DFT results

| Formula | Space group | Case | Method | Remark | Result |
|---|---|---|---|---|---|
| NiSeS | - | N_{S} in a sheet, 12.5% N | HSE06 | doubtful: the run may have ended in a false, metastable or unconverged electronic or spin state | mean density of states in a window of roughly ±0.4 eV centred on EF 0.307 states/eV per atom |
| scheelite-type CaMoO₄(101) | - | 9.5 Å film | r2SCAN | - | E_surf 0.68 J/m2 |
| TiTaMoRh(110) | F-43m | 11.1 Å film | HSEsol+SOC | - | computed energy band gap 0.00 eV |
| NbW₂C₃ | P-6m2 | - | optB88-vdW | - | mean density of states in a window of roughly ±0.4 eV centred on EF 0.393 states/eV per atom |
| Y₂I₃ | C2/m | La_{Y} (9-fold site), 1 in 12 | vdW-DF | doubtful: it includes the strain energy of another functional's geometry | substitution energy 0.03 eV |
| Sc₃Te₄ | Cmmm | neutral Va_{Sc} (site 2 of 2), 28-atom cell | r2SCAN+SOC | - | mean density of states in a window of roughly ±0.4 eV centred on EF 0.215 states/eV per atom |
| Li2CoSnS4 | Pc | Na substituting for Li (site 2 of 2), 1 in 8 | N12 | - | net spin magnetic moment per cell 12 Bohr magnetons; maximum local spin moment 2.193 Bohr magnetons |
| HfPtSi | Pnma | Bi_{Si}, 1 in 8 | rev-vdW-DF2 | - | computed HOMO-LUMO energy gap ΔEHL 0.000 eV |
| La₃Ta₂N₆(101) | I4/mmm | 11.9 Å film | BEEF-vdW | - | mean density of states in a window of roughly ±0.2 eV centred on EF 0.186 states/eV per atom |
| Zr3C2 | R-3m | (11-20) surface, 6.6 Å film | PBEsol | - | E_surf 2.76 J/m2 |
| Ba₆CaMg(100) | I4/mmm | 12.7 Å film | PBEsol | - | E_surf 0.38 J/m2 |
| Mo₂CoNi₂Si₄(10-10) | P-3m1 | 9.8 Å film | HSE06 | - | electron work function 4.59 eV |
| Zn₂Cr₃O₈(100) | C2/m | 4.7 Å film | HSE06 | doubtful | computed energy band gap 1.83 eV |
| HfTi4C5 | I4/m | neutral Hf vacancy, 40-atom cell, from the pure elements | PBEsol | - | E_f 9.15 eV |
| Cs₂MoOF₅ | I4mm | - | LDA | doubtful: it includes the strain energy of another functional's geometry | formation energy -2.94 eV atom⁻¹ |
| HfVCo4 | F-43m | neutral V vacancy, 24-atom cell, from the pure elements | PBEsol | - | E_f 1.76 eV |
| Ba₄PdAg₃ | Pmm2 | In_{Pd}, 1 in 4 | HSE06 | - | substitution energy 0.52 eV |
| ZrIn₂Ga(100) | I4/mmm | 4.1 Å film | r2SCAN+SOC | doubtful | mean density of states in a window of roughly ±0.2 eV centred on EF 0.824 states/eV per atom |
| ScInZnSe₃(100) | P2₁/m | 14.6 Å film | HSE06 | - | IP 5.29 eV |
| IrCuO₄ | I4₁md | - | LDA | - | mean density of states in a window of roughly ±0.4 eV centred on EF 0.595 states/eV per atom |
| ScCoFeSi2 | I-4m2 | - | r2SCAN | - | mean density of states in a window of roughly ±0.4 eV centred on EF 0.534 states/eV per atom |
| Cs5HF4 | I4/m | (110) surface, 20.1 Å film | HSE06 | - | electron affinity (EA) 0.51 eV |
| LaBS3 | P21/m | (100) surface, 5.0 Å film | PBEsol | - | IP 5.53 eV |
| HfZrIrGa₃ | R3m | - | r2SCAN | - | mass per unit volume 11.22 g/cm^3; mean NN distance 2.725 Å; average bond length from Hf to its 16 closest atoms 3.082 Å; average bond length from Zr to its 16 closest atoms 3.082 Å |